Computed values

harmonic transition-state theory on optB88-vdW//rev-vdW-DF2 predicts that the reaction CH2NCH2* → CH2NCH* + H* on Si-terminated tetragonal WSi2(112) (remark: the same calculation in rev-vdW-DF2 missed its lab check on barriers) has a log10 k_fwd (s⁻¹) at 200 °C of 1.7, a log10 k_fwd (s⁻¹) at 300 °C of 3.7, a log10 k_fwd (s⁻¹) at 400 °C of 5.1 and a log10 kb (s⁻¹ per site, unit coverages) at 300 °C of 5.1.

harmonic transition-state theory on rev-vdW-DF2 gives the reaction SiN(C(CH3)(NCH3))(CH3)* → Me-amd* + Si* on Ru(0001) (Me-amd: N,N'-dimethylacetamidinate) (remark: this method missed its lab check on barriers) a log10 k_fwd (s⁻¹) at 200 °C of 10.2, a log10 k_fwd (s⁻¹) at 300 °C of 10.8, a log10 k_fwd (s⁻¹) at 400 °C of 11.3 and a log10 kb (s⁻¹ per site, unit coverages) at 300 °C of 8.0.